YPdAs (P4/nmm), antimony atom occupying an arsenic lattice site (Sb_As), substitution level 1/8 by SOGGA -> substitution energy E_sub 0.52 eV
RuBiSb(010) surface (P21/c), t_film = 10.2 Å by DFT (r2SCAN) -> mean distance to the closest neighbouring atom 2.623 Å, height difference between the highest and lowest nuclei in the film 8.996 Å, minimum interatomic distance 2.504 Å
MnAgZn(110) surface (P4/nmm), t_film = 7.9 Å by r2SCAN+rVV10 -> work function 4.78 eV
Cs2K2ZnSb2 (R-3m), neutral antimony vacancy (V_Sb), supercell size: 28 atoms by vdW-DF-C09 (remark: doubtful: the moment doesn't fit the electron count, so bands are partly filled on this k-mesh) -> total spin moment ms of the cell 0.750 μB, largest atomic spin magnetic moment 0.178 μB